DFT results

Ba₂PbSrO₄ (space group No. 123)
functional: DFT-LDA
Voigt–Reuss–Hill shear modulus: 51.89 GPa
Hill-averaged Young's modulus: 133.1 GPa
highest zone-center phonon frequency of the computed cell: 309.0 cm^-1
Hill-averaged Poisson ratio: 0.282
v_L (polycrystal): 4.892 km/s
transverse sound velocity v_t of the polycrystalline aggregate: 2.695 km/s

ZrPtS3Se (space group Cm)
functional: rVV10
Voigt–Reuss–Hill shear modulus: 20.01 GPa
Hill-averaged Young's modulus: 51.06 GPa
Hill-averaged Poisson ratio: 0.276

K₃Na₆As₂P (space group No. 71), (010) biaxial strain, ε = +3%
functional: hybrid DFT (HSE06)
remark: without LO-TO splitting
highest optical phonon frequency at Γ: 202 cm^-1

ordered Mg₀.₄Zn₀.₆Se₀.₈Te₀.₂ (space group No. 44), at p = 4 GPa
functional: DFT (PBEsol)
average volume per atom: 23.4 Å³/atom

ScTiW (space group No. 74)
functional: DFT (r2SCAN)
average volume per atom: 18.9 Å³/atom

Zr₃PdPt₂Zn₃In₃ (space group No. 44)
functional: HSEsol
mean density of states in a window of roughly ±0.4 eV centred on E_F: 0.294 states/eV per atom
ΔE_mix vs. F4̄3m ZrPtZnIn and F4̄3m ZrPdZnIn: -1.018 meV atom⁻¹

MgTaIr₂ (space group No. 225)
functional: DFT (r2SCAN)
mean density of states in a window of roughly ±0.2 eV centred on E_F: 0.888 states/eV per atom
average electron speed at the Fermi level: 3.290 10⁵ m/s

NbTa₂Mo (space group No. 216)
functional: HISS
lowest optical-branch frequency at the BZ center (negative for an imaginary mode): 164.1 cm^-1

Ca₂AuP (space group No. 225)
functional: rSCAN
average volume per atom: 22.7 Å³/atom

Hf₂V₃Co (space group No. 166)
functional: optPBE-vdW
average volume per atom: 15.7 Å³/atom

La₆BiAsO₁₂ (space group No. 148)
functional: r2SCAN+D3(BJ)-ATM
average ε_∞: 4.670
static refractive index n(0) averaged over directions: 2.161
refractive index difference n_e − n_o: -0.077

Li₃RhO₄ (space group No. 65), (010) biaxial strain, ε = -2%
functional: hybrid DFT (HSE06)
highest zone-center phonon frequency of the computed cell: 715.0 cm^-1
maximum atom-resolved spin moment: 0.982 Bohr magnetons
strain energy: 3.966 meV atom⁻¹
average of the two in-plane principal stresses (tension taken as positive): -3.773 GPa